Calculated properties

bare (111)-oriented copper surface, ordered monolayer of the phosphonic acid C2H7O3P (R-PO(OH)2 → RPO3H* + ½ H2, R = ethyl), 3.64 × 10¹⁴ molecules/cm², 1 per cell; BEEF-vdW on rev-vdW-DF2 geometries (remark: not checked against measurements); per-molecule reaction energy ΔE$_{r}$ (from the uncoated surface and gaseous reactant, ΔE$_{r}$ < 0 favorable) -0.93 eV; work function Φ of the uncoated substrate 4.98 eV